We ran r²SCAN+rVV10 on a neutral S atom on C's site in H-terminated (110) face of diamond (lateral cell area of 1.07 nm²) (remark: a carrier lies partly on the slab's underside; the dopant has lost some of that site's bonds; the reference's carrier lies at the surface, so it depends on that one's depth) and found that its mean length of the S atom's bonds to the host (in the second atomic layer) is 1.74 Å. When a neutral S atom on As's site in clean (110)-oriented GaAs surface (lateral cell area of 1.35 nm²) is calculated with r²SCAN+rVV10, the mean length of the S atom's bonds to the host (in the top atomic layer) is 2.39 Å, the mean length of the S atom's bonds to the host (in the second atomic layer) is 2.46 Å, the mean length of the S atom's bonds to the host (in the third atomic layer) is 2.49 Å, the mean length of the S atom's bonds to the host (in the fourth atomic layer) is 2.47 Å and the mean length of the S atom's bonds to the host (in the sixth atomic layer) is 2.47 Å.